Computed values

Crystal	Space group	System	Functional	Remark	Result
Ga2NSb	#26	+2.4% uniaxial strain along [100], other dimensions held	DFT (LDA)	-	computed bandgap 0.0 eV
SnGeSi8C2	#8	-	hybrid DFT (HSE06)	-	atomic volume 18 A^3/atom
VPd3	Pm-3m	-	DFT (r2SCAN)	-	net magnetization 0.3 Bohr magnetons per atom
KH2I	#59	-	DFT (r2SCAN)	without LO-TO splitting	ω_max(Γ) 4409 cm⁻¹